r²SCAN predicts that KGaGeO4 (I-4, tetragonal) (uniaxially strained by -1% along [110]) (remark: doubtful) has a hole mass (harmonic mean over directions) of 4.190 m_e.
HLE17 gives RbInP (C2/m, monoclinic) a hole mass (harmonic mean over directions) of 0.579 m_e.